Simulation summary

Electrons in Nb12WO33 (space group C2) was studied in r2SCAN+SOC, where its Seebeck coefficient at 600 K (doping 1e+18 per cm³) equals -595 μV/K, its Seebeck coefficient at 600 K (doping 1e+19 per cm³) equals -397 μV/K, its Seebeck coefficient at 600 K (doping 1e+20 per cm³) equals -206 μV/K and its Seebeck coefficient at 600 K (doping 1e+21 per cm³) equals -66 μV/K.